First-principles data

Calculations on PtPd₃Si₂Ge₂ in Cmc2₁, no. 36 with r2SCAN meta-GGA yield a mean distance from Ge to its 8 nearest neighbours of 2.642 Å. Calculations on RuNiGeSi in Pm, no. 6 with DFT (PBE) yield a mean distance from Ge to its 8 nearest neighbours of 2.559 Å.